First-principles data

(10-10) surface of β-Si3N4 bearing 4.5 NH2 and 4.5 NH per square nanometer, band of the scissor of NH2 bonded to Si (mixed with the scissor of NH2 bonded to Hf and Si; the higher in wavenumber of 2 such; one mode per cell) at the reacting site after the step N-H* + Hf(NMe2)4 → N-Hf(NMe2)3* + HNMe2, 1.3 nm² cell; PBEsol (remark: such values missed their lab check in r2SCAN+rVV10; the product may have lower forms); harmonic normal-mode frequency 1535 cm-1
hexagonal GaN, complex formed by substitutional boron on the gallium site and substitutional manganese on the gallium site (B_{Ga}–Mn_{Ga}), charge +2, Cs symmetry, further mode above the host's phonon bands: the only one, largest on an N with 1 Mn and 2 Ga as neighbours; r²SCAN; mode frequency (harmonic) 823 cm-1
wurtzite ZnO (P63mc), Al on Zn's site next to Li on Zn's site, charge 0, Cs symmetry, local vibrational mode: the 7th highest of 10, in a phonon gap; r²SCAN (remark: its lab check passed, but had no case like this); mode frequency (harmonic) 351 cm-1; harmonic vibrational wavenumber after ⁷Li → ⁶Li substitution of the defect Li atom 354 cm-1
amorphous SiO2 with 4.1 OH/nm², band of the bend of CH bonded to two C and Ru (the 4th highest in wavenumber of 4 such; 6 modes per cell) at the reacting site before the step O-H* + O-Ru(C5H5)* → (O)2Ru* + CpH (earlier: RuCp2 binds at O-H and loses Cp as CpH), 1.5 nm² cell; PBEsol (remark: such values missed their lab check in r2SCAN+rVV10; one small patch, and a learned potential made the glass); harmonic vibrational frequency (intensity-weighted average) 822 cm-1
amorphous InGaZnO4 with 6.9 OH/nm², band of the C-C stretch of CH3 bonded to C (mixed with the rock of CH3 bonded to C; skeletal bend at C bonded to three C and N; the highest in wavenumber of 3 such; 2 modes per cell) at the reacting site before the step O-H* + O-SiH2(NHtBu)* → (O)2SiH2* + tBuNH2 (earlier: SiH2(NHtBu)2 binds at O-H and loses NHtBu as tBuNH2), 1.2 nm² cell; rev-vdW-DF2 (remark: such values missed their lab check in r2SCAN+rVV10; one small patch, and a learned potential made the glass); harmonic vibrational frequency (intensity-weighted average) 1211 cm-1
2H-MoS2, complex formed by substitutional niobium on the molybdenum site and substitutional oxygen on the sulfur site (Nb_{Mo}–O_{S}), 2H polytype, at the measured lattice, charge -1, Cs symmetry, local vibrational mode: the 4th highest of 4, mostly of atoms other than the defect's O, in a phonon gap; r²SCAN (remark: its lab check passed, but had no case like this); mode frequency (harmonic) 253 cm-1
hydroxylated monoclinic HfO2(-111), with 2.3 terminal OH and 2.3 bridging OH per nm², loss peak (mostly the O-H stretch of hydrogen-bonded OH bonded to two Hf) in the infrared difference spectrum (after less before, reacting groups only, field normal to the surface, 20 cm-1 line width) of the step O-H* + O-Hf(OH)3* → (O)2Hf(OH)2* + H2O (earlier: HfCl4 binds at O-H and loses Cl as HCl, then H2O replaces the grafted group's Cl with OH, releasing HCl (three times)), 1.3 nm² cell; r2SCAN+rVV10 (remark: such values missed their lab check in r2SCAN+rVV10; the product may have lower forms); harmonic normal-mode frequency 3051 cm-1
(0001)-oriented α-Al2O3 with a hydroxylated surface (15.3 bridging OH sites/nm²), band of the bend of OH bonded to two Al (the highest in wavenumber of 4 such; one mode per cell) at the reacting site before the step Ru(chd)(CO)3 → Ru(chd)(CO)2* + CO (chd = 1,3-cyclohexadiene), 1.4 nm² cell; rev-vdW-DF2 (remark: such values missed their lab check in r2SCAN+rVV10); harmonic normal-mode frequency 961 cm-1
bare rhodium (111) substrate, band of the C-C stretch of CH bonded to two C and Co (the lower in wavenumber of 2 such; one mode per cell) at the reacting site after the step CoCp(CO)2 → Co(C5H5)(CO)* + CO*, 1.0 nm² cell; rev-vdW-DF2 (remark: such values missed their lab check in r2SCAN+rVV10; the product may have lower forms); harmonic normal-mode frequency 1108 cm-1
hexagonal La2O3 (P-3m1), N on O's site next to N on O's site, charge +2, at a 6-fold site of O and a 4-fold site of O, Cs symmetry, local vibrational mode: the only one, mainly a stretch of N-N; HSE06 at r2SCAN's lattice (remark: its lab check passed, but had no case like this); mode frequency (harmonic) 1553 cm-1
otherwise H-terminated Si(110), band of the Si-H stretch of SiH bonded to Ge and two Si (one mode per cell) at the reacting site after the step B2H6(g) → BH3* + BH3(g) (at two bonded surface atoms (bare Ge and bare Ge)), 1.3 nm² cell; r2SCAN+rVV10 (remark: the product may have lower forms); harmonic normal-mode frequency 2152 cm-1; band position with Morse anharmonic correction 2073 cm-1; harmonic freq. (deuterated, H → D) 1547 cm-1
cubic Y2O3 (Ia-3), complex formed by substitutional fluorine on the oxygen site and substitutional silicon on the yttrium site (F_{O}–Si_{Y}), charge 0, C1 symmetry, local vibrational mode: the 2nd highest of 3; RPBE at r2SCAN's lattice (remark: its lab check passed, but had no case like this); mode frequency (harmonic) 733 cm-1